DFT results

With r²SCAN, we obtain for CdHgSTe (Pmm2) (+2% biaxial strain in the (001) plane) a unit cell dimension a of 4.518 angstrom, a b-axis length of 4.523 angstrom, a unit cell dimension c of 6.000 angstrom, a mass density of 6.401 g cm⁻³, an average distance from each atom to its closest neighbor of 2.661 angstrom and a shortest bond length from Cd to its first coordination sphere of 2.597 angstrom. Calculations on CrNbSi (No. 189) (+0.8% [11-20] uniaxial strain) with GGA-PBE yield a unit cell dimension a of 6.647 angstrom, a unit cell dimension c of 3.304 angstrom, a mass density of 6.786 g cm⁻³, an average distance from each atom to its closest neighbor of 2.482 angstrom, a shortest bond length from Cr to its first coordination sphere of 2.365 angstrom and a maximum first-shell bond length around chromium of 2.943 angstrom. Experimentally, unstrained CrNbSi (Fe2P type, P-62m) has a = 6.597, c = 3.354 Å and a density of 6.6 g/cm³ (direct density measurement). Calculations on MoSSe (No. 187) with PBE+D3(BJ) yield a unit cell dimension a of 3.210 angstrom, a unit cell dimension c of 12.40 angstrom, a mass density of 6.211 g cm⁻³, an average distance from each atom to its closest neighbor of 2.464 angstrom, a shortest bond length from Se to its first coordination sphere of 2.515 angstrom and a maximum first-shell bond length around selenium of 2.515 angstrom. With r2SCAN+D3(BJ), we obtain for In4SeS3 (P-3m1) (+2% biaxial strain in the (0001) plane) a unit cell dimension a of 3.987 angstrom, a unit cell dimension c of 32.42 angstrom, a mass density of 4.721 g cm⁻³, an average distance from each atom to its closest neighbor of 2.571 angstrom, a shortest bond length from S to its first coordination sphere of 2.549 angstrom and a maximum first-shell bond length around sulfur of 2.549 angstrom. Calculations on WSiC2 (P3m1) (-0.5% uniaxial strain along [11-20]) with GGA-PBEsol yield a unit cell dimension a of 3.093 angstrom, a unit cell dimension c of 11.09 angstrom, a mass density of 8.557 g cm⁻³, an average distance from each atom to its closest neighbor of 1.933 angstrom, a shortest bond length from C to its first coordination sphere of 1.882 angstrom and a maximum first-shell bond length around carbon of 2.093 angstrom. Calculations on Ti4CN3 (C2/m) (+2.4% biaxial strain in the (001) plane) with GGA-PBEsol yield a unit cell dimension a of 10.16 angstrom, a b-axis length of 3.059 angstrom, a unit cell dimension c of 5.115 angstrom, a mass density of 5.212 g cm⁻³, an average distance from each atom to its closest neighbor of 2.102 angstrom and a shortest bond length from N to its first coordination sphere of 2.102 angstrom. With GGA-PBEsol, we obtain for CoFe2Pd (No. 47) a unit cell dimension a of 2.675 angstrom, a b-axis length of 3.405 angstrom, a unit cell dimension c of 5.352 angstrom, a mass density of 9.438 g cm⁻³ and an average distance from each atom to its closest neighbor of 2.501 angstrom. Calculations on AuI4In (No. 12) (at a pressure of 2 GPa) with PBE+D3(BJ) yield a unit cell dimension a of 13.14 angstrom, a b-axis length of 4.154 angstrom, a unit cell dimension c of 7.148 angstrom, a mass density of 7.087 g cm⁻³, an average distance from each atom to its closest neighbor of 2.917 angstrom and a shortest bond length from I to its first coordination sphere of 2.901 angstrom.